DFT results

DFT (r2SCAN) gives an In atom (neighbours O at 2.05, 2.10, 2.12, 2.13 and 2.19 Å; nearest metal Ga at 2.84 Å) in low-density amorphous InGaZnO4 (4.75 g/cm³) (defect-free, melt-quenched sample 1) (remark: not checked against measurements; a learned potential made the glass) an initial-state In 1s core-level shift (CLS) from the mean In binding energy in the defect-free film of -0.09 eV.